wurtzite gallium nitride, substitutional Pd on the Ga site (Pd_Ga), charge -1, spin 1, about Cs symmetry, nucleus: Ga with 4 N at 1.90 to 1.96 Å, 3.24 Å from the atom with the most spin, mean of 2 alike by HSE (remark: the isotropic part lacks core polarization) -> principal ⁶⁹Ga hyperfine value (smallest in size) -16.3 MHz, principal ⁶⁹Ga hyperfine value (middle in size) -17.4 MHz, principal ⁶⁹Ga hyperfine value (largest in size) -18.3 MHz